Computed values

1. OH/Si(111) at 1 ML coverage (one OH atop each surface Si), those unreacted O-H bonds that were held in place (1 per cell) around the step O-H* + HfCl4 → O-HfCl3* + HCl, 1.2 nm² per periodic cell: finite-field PBEsol (remark: not checked against measurements; an idealized termination; the product may have lower forms; each bond is taken as a local mode) summed infrared intensity of their stretches (after the step, field normal to the surface) 9 km/mol
2. hydroxylated α-cristobalite SiO<sub>2</sub>(101) (single silanols, 4.9 OH/nm²), those unreacted O-H bonds that were held in place (4 per cell) around the step Mg-O-H* + Hf(NMe2)4 → Mg-O-Hf(NMe2)3* + HNMe2 (earlier: MgCp2 binds at O-H and loses Cp as CpH, then H2O replaces the grafted group's Cp with OH, releasing CpH), 1.6 nm² per periodic cell: finite-field PBEsol (remark: not checked against measurements; other bonds also changed, which the equation doesn't show; each bond is taken as a local mode) summed infrared intensity of their stretches (before the step, field normal to the surface) 22 km/mol